DFT (r2SCAN) predicts that Co2PdPt (space group P4/mmm) has a net moment of 1.20 μB per atom.
r²SCAN+D3(BJ) gives SnTe2 (space group P63mc) (+1.5% uniaxial strain along [0001]) a mean transverse strain of -0.301 %.
SCAN predicts that GaO4V (space group I41/a) has a hole mass (harmonic mean over directions) of 2.555 m_e.
SOGGA11-X predicts that Ga2InN5Sc2 (space group P-1) has a computed band gap of 4.67 eV.
DFT (r2SCAN) predicts that AgNi3Pt2 (space group Cm) (same cell size and shape as Ru3Pt2Ag) has a density of states within about 0.2 eV of the Fermi level of 0.803 states/eV per atom, a spin polarisation near the Fermi level of -62.48 % and a largest spin moment on one atom of 1.009 μB.
DFT (PBEsol) predicts that Ag6AuSc4Zn (space group I4mm) has a volume of 17.8 Å³ per atom.
hybrid DFT (HSE06) predicts that CrPt2Cd (space group P4/mmm) (+1.2% uniaxial strain along [110]) (remark: doubtful: the run may have ended in a false, metastable or unconverged electronic or spin state) has a density of states within about 0.4 eV of the Fermi level of 0.508 states/eV per atom and a largest spin moment on one atom of 3.324 μB.
MACE-MPA-0 (machine-learned potential) gives PdRuSr2Zn (space group Imm2) a volume of 23.9 Å³ per atom.
DFT (PBEsol) gives FeZn2 (space group Pnma) a volume of 12.5 Å³ per atom.
DFT (PBEsol) predicts that Mn4Nb5Ru (space group P4/mmm) ((001) in-plane biaxial strain of +2%) has an energy relative to the unstrained cell of 15.41 meV/atom and a mean in-plane stress, positive in tension of 8.839 GPa.
MACE-MPA-0 (machine-learned potential) predicts that AlAsO4 (space group P21) has an energy relative to the C2221 order of 159.6 meV/atom.
DFT (r2SCAN) gives Al3In2P5 (space group R3m) a mean electron mass of 0.36 electron masses.
mBEEF predicts that AuMo2 (space group I4/mmm) has a volume of 15.7 Å³ per atom.
B1WC gives CaF12Ni4Sr (space group C2/m) ((001) in-plane biaxial strain of +2%) a net moment of 0.44 μB per atom.
DFT (r2SCAN) predicts that Hf4InRu5 (space group P4/mmm) has an energy of formation of -0.74 eV per atom.
DFT (r2SCAN) gives rocksalt AlN a mean electron mass of 0.40 electron masses.